First-principles data

DFT-r2SCAN run on Ni₂SnZn (Fm3̄m, no. 225) finished: real part of the dielectric function at 633 nm = 3.0, ε2 at 633 nm = 8.7
DFT-r2SCAN run on IrPdY₂ (Fm3̄m, no. 225), iridium-193 Mössbauer spectra finished: Ir IS vs. Ir metal = 2.03 mm/s, electric quadrupole splitting at the iridium nucleus = 0.00 mm/s
DFT-r2SCAN run on La2Cu4InGe3 (P-4m2) finished: PDOS(EF) of lanthanum 5d orbitals per eV per atom of La = 0.53, PDOS(EF) of lanthanum 4f orbitals per eV per atom of La = 0.086, PDOS(EF) of copper 3d orbitals per eV per atom of Cu = 0.13, PDOS(EF) of indium 5s orbitals per eV per atom of In = 0.063, PDOS(EF) of indium 5p orbitals per eV per atom of In = 0.33, PDOS(EF) of germanium 4s orbitals per eV per atom of Ge = 0.029
DFT-r2SCAN run on HfZrNb4 (F-43m) finished: PDOS(EF) of hafnium 5d orbitals per eV per atom of Hf = 1.96, PDOS(EF) of zirconium 4d orbitals per eV per atom of Zr = 1.90, PDOS(EF) of niobium 4d orbitals per eV per atom of Nb = 1.39